Simulation summary

transition-state theory on ωB97M-V//r2SCAN+rVV10 run on amorphous SiO2 with 4.1 OH per nm², reaction OH* + benzotriazole → C6H4N3* + H2O, 1.45 nm² cell, gas at 10 Pa (remark: r2SCAN+rVV10 missed its lab check on sticking probabilities; one patch of a glass that a learned potential made; the slab has a lower form) finished: Arrhenius Ea of the reaction from the adsorbed state at 250 °C = 1.41 eV, log10 of the rate constant from the adsorbed state in s⁻¹ at 250 °C = -1.0, log10 of the rate constant of the reverse reaction in s⁻¹ at 250 °C = 8.0, log10 of the reaction probability per impingement at T = 250 °C = -6.9